Compound	Symmetry	Case	Theory	Remark	Result
SnInRbBr$_6$	P312, #149	-	MACE-MPA-0 (machine-learned potential)	-	bulk modulus K 10 GPa
LaAgMg5	P4/mmm	-	PET-OMAD-S (machine-learned potential)	-	cell volume per atom 24.9 Å3/atom
BiFeLa$_3$	R3m, #160	under biaxial strain of +2% in the (0001) plane	AM05	without LO-TO splitting	highest optical phonon frequency at Γ 130 cm⁻¹
ZrSc$_2$N$_3$	Immm, #71	-0.5% uniaxial strain parallel to [010]	HSE12s	-	calculated band-gap energy 0.00 eV